{"compound": "monoclinic W₃Al₂GeSi₃", "space_group": "C2", "method": "r2SCAN", "interband imaginary permittivity ε″ at 3 eV": 19, "interband imaginary permittivity ε″ at 5 eV": 23}